When WSi3C4 [Amm2] (-4.5% biaxial strain in the (001) plane, other dimensions held) is calculated with GFN1-xTB (tight binding), the lowest optical phonon at the zone centre (negative if imaginary) is 117.2 cm⁻¹.

When Cd4ZnS4Se [R3m] is calculated with MACE-MPA-0 (machine-learned potential), the lowest optical phonon at the zone centre (negative if imaginary) is 26.73 cm⁻¹.

We ran rigid-ion Morse (force field) on Al4TiO8 [C2/m] and found that its lowest optical phonon at the zone centre (negative if imaginary) is 171.5 cm⁻¹.

We ran PET-OMat-S (machine-learned potential) on CdSc2SeTe3 [P1] and found that its lowest optical phonon at the zone centre (negative if imaginary) is 37.54 cm⁻¹.

When Sn5GeSi3C [Cm] (-4.5% biaxial strain in the (001) plane, other dimensions held) is calculated with DFT-PBEsol, the lowest optical phonon at the zone centre (negative if imaginary) is 35.53 cm⁻¹.

When La3Tl3S3TeSe2 [Cm] (+3.6% shear strain between [100] and [010]) is calculated with DFT (r2SCAN), the lowest optical phonon at the zone centre (negative if imaginary) is 29.67 cm⁻¹, the mean electronic relative permittivity is 6.846 and the long-wavelength refractive index (mean over directions) is 2.616.

We ran DFT (r2SCAN) on ScLiGaAl [Pmmm] and found that its lowest optical phonon at the zone centre (negative if imaginary) is 134.6 cm⁻¹.

We ran DFT-PBEsol on 4H-silver [P63/mmc] (-2.4% uniaxial strain along [11-20]) and found that its lowest optical phonon at the zone centre (negative if imaginary) is 48.93 cm⁻¹.

We ran r2SCAN+D3(BJ) on Al2Se5 [C2/m] (-3% uniaxial strain along [010], other dimensions held) (remark: doubtful) and found that its lowest optical phonon at the zone centre (negative if imaginary) is 10.11 cm⁻¹.

When TaNb2Au6 [R-3m] (at 2 GPa) is calculated with PET-MAD-S 1.6 (machine-learned potential), the lowest optical phonon at the zone centre (negative if imaginary) is 45.02 cm⁻¹.

When LiNbPtHg [F-43m] is calculated with PET-OMat-S (machine-learned potential), the lowest optical phonon at the zone centre (negative if imaginary) is 132.3 cm⁻¹.

When LaCoNiAs2 [I-4m2] (-3% uniaxial strain along [001]) is calculated with DFT (r2SCAN) (remark: doubtful: it relaxed to a cell whose proportions differ from the given one's by over 8%), the lowest optical phonon at the zone centre (negative if imaginary) is 103.5 cm⁻¹.

We ran DFT-PBEsol on MgCdIn4O8 [F-43m] and found that its lowest optical phonon at the zone centre (negative if imaginary) is 81.29 cm⁻¹, its mean electronic relative permittivity is 4.513, its mean lattice thermal conductivity at 300 K is 13.27 W/(m K), its mean lattice thermal conductivity at 300 K with a single isotope of each element is 13.36 W/(m K), its long-wavelength refractive index (mean over directions) is 2.124 and its birefringence (extraordinary less ordinary index) is 0.000.

When CuPtF6 [R-3] (+2% uniaxial strain along [0001]) is calculated with SevenNet-0 (machine-learned potential), the lowest optical phonon at the zone centre (negative if imaginary) is 94.45 cm⁻¹.

We ran MACE-MPA-0 (machine-learned potential) on Sc2RhZn [P4/mmm] and found that its lowest optical phonon at the zone centre (negative if imaginary) is 113.1 cm⁻¹.

When In3GaAs4 [P-4m2] is calculated with DFT-PBEsol, the lowest optical phonon at the zone centre (negative if imaginary) is 45.14 cm⁻¹, the mean lattice thermal conductivity at 300 K is 14.55 W/(m K), the lattice thermal conductivity across the c axis at 300 K is 15.10 W/(m K), the lattice thermal conductivity along the c axis at 300 K is 13.46 W/(m K) and the mean lattice thermal conductivity at 300 K with a single isotope of each element is 14.59 W/(m K). In experiments on Ga0.25In0.75As (alloy, F-43m), the thermal conductivity is 8 W/(m K) (polycrystal, 300 K).